The Cd_{Sn} defect in IrSn (space group P-3m1, trigonal) (substituted fraction x = 1/18) was studied in r2SCAN+SOC, where its density of states within about 0.4 eV of the Fermi energy equals 0.453 states/eV per atom.